First-principles data

formula	case	theory	B-I internuclear distance for the bond formed in going from reactants to products [angstrom]	Mayer bond order for the boron–iodine bond established in the course of the reaction
intermediate in the gas-phase ligand-exchange reaction TiHI3 + BH3 → TiH2I2 + BH2I	singlet spin state, old bonds retained alongside the new	ωB97X-D3(BJ)	2.28	0.78